[DD-r²SCAN] alpha-quartz silica, Ga_Si defect, M_tot = 2 μ_B at q = +1, M_tot = 1 μ_B at q = 0, metastable state at q = 0 (remark: such values missed their lab check): reorganisation energy λ for q = +1, starting at the q = 0 equilibrium geometry = 1.47 eV, Huang–Rhys factor for lattice relaxation after the charge-state change 0 → +1, evaluated in charge state +1 = 32, effective phonon energy at charge +1, +1/0 configuration coordinate = 38 meV, reorganisation energy λ for q = 0, starting at the q = +1 equilibrium geometry = 1.72 eV, Huang–Rhys factor for lattice relaxation after the charge-state change +1 → 0, evaluated in charge state 0 = 31, effective phonon energy at charge 0, +1/0 configuration coordinate = 49 meV